## monoclinic CrPt5 in Pm, [010] axis strained uniaxially by +1.2%
HSE results
calculated energy band gap: 0.00 eV

## tetragonal Ag2AlGaSe4 in I-4
GGA-PBEsol results
calculated energy band gap: 0.65 eV

## tetragonal Ba2Ag4Sn3P in P-4m2, applied [110]–[001] shear of +1.5%
GAM results
calculated energy band gap: 0.00 eV

## hexagonal Hf4Si2AsS in P-6m2
DFT-LDA results
calculated energy band gap: 0.00 eV